sinoite (disilicon dinitride oxide), chromium substitutional on silicon, q = +1, S = 1/2, approximately C1 symmetry by DD-PBE0 on HSE06 geometries => net spin on all the Cr atoms 1.17 electrons, net spin on all the N atoms -0.22 electrons, net spin on all the O atoms 0.01 electrons, net spin on all the Si atoms 0.04 electrons